Calculated properties

cyclic adsorbate cyclo[C(CH3)CH2CH2CH2CH2] on an Ir(111) slab by rev-vdW-DF2 => shortest interfacial C–Ir bond, adsorbate C to surface Ir 2.19 angstrom, max. C-C bond length (adsorbate) 1.54 angstrom